formula; symmetry; method; computed Eg^dir [eV]
ThGeO4; I41/amd; r2SCAN; 4.88
Ni2AlSbO6; R3; r²SCAN+U; 2.90